First-principles data

Compound & Space group & Case & Theory & Result \\
\hline
Hf4IrNi3 & R-3m, no. 166 & lattice parameters set to Ti4IrNi3 values & DFT-r2SCAN & avg. NN distance rNN 2.559 Å; mean radius of the first coordination shell around the hafnium site 2.711 Å \\
TiCu2Al & P63/mmc, no. 194 & ε_biax = +1.5% in the (0001) plane, all other strains zero & DFT-r2SCAN & avg. NN distance rNN 2.495 Å; shortest Al–neighbor distance in the first coordination shell 2.499 Å; maximum distance from Al to its first-shell neighbors 2.499 Å \\
NiPd8In5 & Amm2 & on the lattice of NiAg8In5 & DFT-r2SCAN & avg. NN distance rNN 2.823 Å; average distance from the Pd site to its 12 nearest neighbors 2.963 Å \\
CaSc2Zn6 & P6/mmm & on the lattice of CaLa2Zn6 & DFT-PBEsol & avg. NN distance rNN 2.734 Å; average distance from the Sc site to its 12 nearest neighbors 3.158 Å \\
MgAl2Ga & I-4m2, no. 119 & lattice parameters set to MgIn2Ga values & DFT-r2SCAN & avg. NN distance rNN 3.125 Å; average distance from the Al site to its 12 nearest neighbors 3.159 Å \\
TaW3S8 & P-6m2 & on the lattice of TaW3Se8 & r²SCAN+rVV10 & avg. NN distance rNN 2.459 Å; average distance from the S site to its 3 nearest neighbors 2.459 Å \\
Bi2Sn3P6 & R3m & on the lattice of Bi2Sn3As6 & DFT-r2SCAN & avg. NN distance rNN 2.728 Å; mean radius of the first coordination shell around the phosphorus site 2.831 Å \\
ordered Mg3PdAl0.5Ga0.5 & Pmm2, no. 25 & [010] axis strained by +1%, remaining dimensions unchanged & DFT-r2SCAN & avg. NN distance rNN 2.608 Å; shortest Ga–neighbor distance in the first coordination shell 2.501 Å; maximum distance from Ga to its first-shell neighbors 3.014 Å \\
Ag & Im-3m & +3.6% uniaxial strain along [001], other dimensions held & DFT-r2SCAN & avg. NN distance rNN 2.864 Å; shortest Ag–neighbor distance in the first coordination shell 2.864 Å; maximum distance from Ag to its first-shell neighbors 2.864 Å \\
lutetium fluoride & P63/m, no. 176 & lattice parameters set to NpF3 values & DFT-PBEsol & avg. NN distance rNN 2.297 Å; average distance from the Lu site to its 9 nearest neighbors 2.383 Å \\
SnTeS4 & P2/m, no. 10 & +3% shear deformation between [100] and [010] & HSE06+D3 & avg. NN distance rNN 2.578 Å; shortest Sn–neighbor distance in the first coordination shell 2.565 Å; maximum distance from Sn to its first-shell neighbors 2.571 Å \\
TiCrIrZn & F-43m, no. 216 & [001] axis strained by -3%, remaining dimensions unchanged & DFT-PBEsol & avg. NN distance rNN 2.590 Å; shortest Zn–neighbor distance in the first coordination shell 2.590 Å; maximum distance from Zn to its first-shell neighbors 2.590 Å \\
FePd4 & I4/m, no. 87 & magnetic moments in a 120° spiral & DFT-PBEsol & avg. NN distance rNN 2.694 Å \\
Cs2PtBi2 & Cmcm, no. 63 & lattice parameters set to Cs2PtSb2 values & DFT-r2SCAN & avg. NN distance rNN 3.110 Å; average distance from the Bi site to its 3 nearest neighbors 2.823 Å \\
Mn2Co3Si & Cmmm, no. 65 & ε_biax = +3% in the (001) plane, all other strains zero & DFT-PBEsol & avg. NN distance rNN 2.433 Å; shortest Mn–neighbor distance in the first coordination shell 2.455 Å; maximum distance from Mn to its first-shell neighbors 2.882 Å \\
B19 WIr & - & +1.12% shear deformation between [001] and [100] & DFT-r2SCAN & avg. NN distance rNN 2.717 Å; shortest W–neighbor distance in the first coordination shell 2.717 Å; maximum distance from W to its first-shell neighbors 2.804 Å \\
V5CoSi2 & P-4m2 & +3.6% uniaxial strain along [110], other dimensions held & DFT-r2SCAN & avg. NN distance rNN 2.395 Å; shortest Si–neighbor distance in the first coordination shell 2.585 Å; maximum distance from Si to its first-shell neighbors 2.649 Å \\
Y2C3N6 & R-3c, no. 167 & ε_biax = +3.6% in the (0001) plane, all other strains zero & DFT-HSE06 & avg. NN distance rNN 1.438 Å; shortest Y–neighbor distance in the first coordination shell 2.391 Å; maximum distance from Y to its first-shell neighbors 2.438 Å \\
FeTi2BiO6 & I4mm & on the lattice of ScTi2BiO6 & DFT-r2SCAN & avg. NN distance rNN 1.934 Å; average distance from the Fe site to its 5 nearest neighbors 2.091 Å \\
BaGeAs2O8 & C2/m, no. 12 & ε_biax = +1.6% in the (001) plane, all other strains zero & DFT-r2SCAN & avg. NN distance rNN 1.801 Å; shortest As–neighbor distance in the first coordination shell 1.671 Å; maximum distance from As to its first-shell neighbors 1.727 Å \\
ordered Ti0.25Zr0.75Rh & Pmmm, no. 47 & lattice parameters set to TiZr3Co4 values & DFT-r2SCAN & avg. NN distance rNN 2.615 Å; mean radius of the first coordination shell around the rhodium site 2.803 Å \\
TaVSSe3 & P3m1 & on the lattice of TaSnSSe3 & rev-vdW-DF2 & avg. NN distance rNN 2.561 Å; average distance from the V site to its 6 nearest neighbors 2.555 Å \\
BaSb4O6 & P4/mmm, no. 123 & lattice parameters set to BaV4O6 values & DFT-r2SCAN & avg. NN distance rNN 2.002 Å; mean radius of the first coordination shell around the antimony site 2.033 Å \\
Mg4Ce2PtCu & Amm2, no. 38 & +1.12% shear deformation between [100] and [010] & DFT-PBEsol & avg. NN distance rNN 2.791 Å; shortest Ce–neighbor distance in the first coordination shell 2.894 Å; maximum distance from Ce to its first-shell neighbors 3.413 Å \\
ordered InP0.8Sb0.2 & I-4m2, no. 119 & [001] axis strained by +1.5%, remaining dimensions unchanged & DFT-r2SCAN & avg. NN distance rNN 2.608 Å; shortest Sb–neighbor distance in the first coordination shell 2.783 Å; maximum distance from Sb to its first-shell neighbors 2.783 Å \\
Ca2HfS4 & Pbam, no. 55 & lattice parameters set to Sr2HfS4 values & DFT-r2SCAN & avg. NN distance rNN 2.653 Å; average distance from the Ca site to its 7 nearest neighbors 3.019 Å \\
Pd2NiGe4 & R-3m & on the lattice of Pd2NiSn4 & DFT-r2SCAN & avg. NN distance rNN 2.621 Å; mean radius of the first coordination shell around the germanium site 2.800 Å \\
CoSnF6 & I4/m, no. 87 & AFM stacking of FM (110) layers & DFT-PBEsol & avg. NN distance rNN 1.986 Å \\
Ni2Si & P63/mmc & on the lattice of Pd2Si & DFT-r2SCAN & avg. NN distance rNN 2.532 Å; mean radius of the first coordination shell around the nickel site 2.726 Å \\
B6As & R-3m & +1.5% shear strain between [0001] and [11-20] & DFT-PBEsol & avg. NN distance rNN 1.779 Å; shortest B–neighbor distance in the first coordination shell 1.722 Å; maximum distance from B to its first-shell neighbors 2.001 Å \\
MoPd & Pmma & +4.5% biaxial strain in the (100) plane, other dimensions held & DFT-r2SCAN & avg. NN distance rNN 2.764 Å; shortest Pd–neighbor distance in the first coordination shell 2.795 Å; maximum distance from Pd to its first-shell neighbors 3.000 Å \\
ordered Hf0.75Zr0.25S2 & R-3m, no. 166 & [1-100] axis strained by +3.6%, remaining dimensions unchanged & HSE06+D3 & avg. NN distance rNN 2.540 Å; shortest S–neighbor distance in the first coordination shell 2.537 Å; maximum distance from S to its first-shell neighbors 2.590 Å \\